DFT results

According to r²SCAN+rVV10, Ba4SnS5 (I4) has a shear modulus of elasticity of 20 GPa and a tensile modulus of 53 GPa.

According to r²SCAN, KCo2Se2 (#139) (nonmagnetic calculation) has a shear modulus of elasticity of 33.5 GPa and a tensile modulus of 84 GPa.